crystal; space group; system; method; remark; result
Mo3V3Si2; #155; (10-10) slab, 5.8 Å film; DFT-HSE06; -; DOS near EF (about ±0.2 eV) 0.537 states/eV per atom
CaMgY2; P4/mmm; (110) surface, 7.9 Å film; WC; -; DOS near EF (about ±0.2 eV) 1.576 states/eV per atom
Zn2Ni5As; #139; (100) slab, 9.0 Å film; r2SCAN+rVV10; -; DOS near EF (about ±0.2 eV) 0.805 states/eV per atom
Mn3CrV4; #123; -; GAM; -; DOS near EF (about ±0.2 eV) 0.631 states/eV per atom
Al2Y6C; #225; (111) slab, 22.1 Å film; DFT-PBEsol; -; DOS near EF (about ±0.2 eV) 0.698 states/eV per atom
Ir5Fe; #8; (010) slab, 5.4 Å film; DFT-HSE06; -; "DOS near EF (about ±0.2 eV) 0.581 states/eV per atom; spin polarization near EF -10.88 %; largest atomic spin magnetic moment 3.656 μ_B"
Sc3NiZn2; P4/mmm; -; DFT-PBEsol; -; "DOS near EF (about ±0.2 eV) 0.776 states/eV per atom; modulus of rigidity (Hill average) 43.09 GPa; Hill-averaged Young's modulus 112.0 GPa; elastic stiffness constant C11 132.2 GPa; elastic stiffness constant C12 78.21 GPa; elastic stiffness constant C13 75.06 GPa"
NiAu2; -; (001) film, about 13 Å thick, with Cu for the outermost Au; DFT-PBEsol; -; "DOS near EF (about ±0.2 eV) 0.899 states/eV per atom; spin polarization near EF -37.90 %; largest atomic spin magnetic moment 0.303 μ_B"
CoIr; #166; (10-11) slab, 4.5 Å film; HSE12; doubtful: the cells may be in different spin or electronic states, so their differences needn't come from the stated change; "DOS near EF (about ±0.2 eV) 0.363 states/eV per atom; spin polarization near EF -2.70 %; largest atomic spin magnetic moment 2.328 μ_B"
V3Au2; I4/mmm; -; DFT-PBEsol; -; "DOS near EF (about ±0.2 eV) 0.795 states/eV per atom; modulus of rigidity (Hill average) 58.13 GPa; Hill-averaged Young's modulus 158.6 GPa; elastic stiffness constant C11 269.1 GPa; elastic stiffness constant C12 146.5 GPa; elastic stiffness constant C13 171.6 GPa"
PtSbSe; P3m1; (11-20) surface, 11.7 Å film; r2SCAN+SOC; -; DOS near EF (about ±0.2 eV) 0.257 states/eV per atom
PdRh2Si2; #127; (100) slab, 13.8 Å film; r2SCAN+D3(BJ)-ATM; -; DOS near EF (about ±0.2 eV) 0.467 states/eV per atom
AgPdPt2Mg4; #166; (11-20) slab, 6.7 Å film; DFT-r2SCAN; doubtful; DOS near EF (about ±0.2 eV) 0.374 states/eV per atom
MoTa3; #51; -; DFT-r2SCAN; -; DOS near EF (about ±0.2 eV) 0.873 states/eV per atom
CoPdSn2; P-3m1; (10-10) surface, 3.4 Å film; BLYP; -; "DOS near EF (about ±0.2 eV) 1.171 states/eV per atom; spin polarization near EF -39.38 %; largest atomic spin magnetic moment 1.013 μ_B"
AlPdIrZr; #216; -; r2SCAN+rVV10; -; "DOS near EF (about ±0.2 eV) 0.529 states/eV per atom; mean carrier speed at the Fermi energy 4.915 10⁵ m/s"